Simulation summary

When a full inhibitor layer of aniline (bound by aniline + OH* → C6H6N* + H2O) on amorphous Al2O3 with 7.2 OH per nm² (1.11 nm² cell, 4.5 molecules per nm²) is calculated with r2SCAN+rVV10 (remark: one patch of a glass that a learned potential made; the full layer is unfavourable at 200 °C and 100 Pa; the slab has a lower form), the highest occupied level of the slab (relative to vacuum) is -4.69 eV and the lowest unoccupied level of the slab (relative to vacuum) is -2.55 eV. When aqueous [MnCl(OH)(H2O)4] (octahedral, sextet) is calculated with ωB97M-V/SMD//B3LYP-D4 with 12 explicit outer waters, the total intrinsic atomic orbital charge on the outer waters is 0.06 e.